* K2O6SnTe in R3, neutral O-site vacancy (site 2 of 2), 30-atom supercell: HSE06 calculated maximum gap around the Fermi energy 3.254 eV, calculated energy of the lowest unoccupied state relative to the highest occupied state 3.254 eV
* Cd3Mg3O8Zn2 in C2/m, neutral Cd on the Zn site, 32-atom supercell, elemental reference states: HSE06 energy of formation 1.1 eV
* AgCu9 in P4/mmm, (101) surface, 5.1 Å film: r2SCAN ⟨dNN⟩ 2.446 Å, height difference between the highest and lowest nuclei in the film 4.912 Å, shortest interatomic distance 2.392 Å
* As2Hf6V in P31m, Zr atom occupying a Hf lattice site (12-fold site), 1 in every 18 substituted: HSE06 N(E) within ~0.4 eV of EF 0.564 states/eV per atom
* CMgTi3 in Pm-3m, Pb atom occupying a Mg lattice site, 1 in every 7 substituted: r2SCAN+SOC (remark: doubtful: it includes the strain energy of another functional's geometry) energy of substitution -1.1 eV
* BaCrF8Sr2 in P-1, (110) facet, 7.1 Å slab: r2SCAN+rVV10 E_surf 0.4 J/m^2
* UBiTe in P4/nmm, (100) surface, 4.3 Å film: PBEsol+SOC E_vac − EF 4.2 eV
* PdPt2Ta in Pmmn, (100) facet, 13.6 Å slab: HSE06 (remark: doubtful: it includes the strain energy of another functional's geometry) E_surf 2.0 J/m^2